{"compound": "niobium manganese germanide Nb₂Mn₃Ge", "space_group": "R-3m", "system": "neutral vacancy on the germanium sublattice (VGe), calculated in a cell of 24 atoms", "method": "r2SCAN", "remark": "doubtful", "total spin moment per cell [μB]": 21.64}